First-principles data

Fr$_{2}$PtTe$_{2}$ (Immm), neutral francium self-interstitial, 35 atoms per supercell
functional: DFT-HSE06
calculated widest gap near the Fermi level: 1.691 eV
calculated gap between filled and empty levels: 0.000 eV